DFT results

rev-vdW-DF2 gives EtI adsorbed on bare TiN(100) (coverage 0.86 per nm², intact) a shortest bond from adsorbate I to surface Ti of 3.07 angstrom. rev-vdW-DF2 predicts that SiBr₃I/TiSi(210) (Si termination, lattice parameters b < c < a) (remark: some starts fell apart, so it may be short-lived) has a shortest I–Ti bond length between adsorbate and surface of 2.86 angstrom, a longest Br–Si bond in the adsorbed species of 2.24 angstrom and a d_Si–I of the adsorbed species of 2.54 angstrom.